Ca5Ge5H2Br14 [P3m1] was studied in HSE06 with spin-orbit coupling, where its Eg,dir − Eg (HSE06+SOC) equals 0.00 eV and its Eg(HSE06) − Eg(HSE06+SOC) equals 0.12 eV.
Within DD-RSH-CAM with spin-orbit coupling, TlIn3Br4 [Amm2] is found to have a computed bandgap difference (lowest direct − fundamental, DD-RSH-CAM) of 0.16 eV.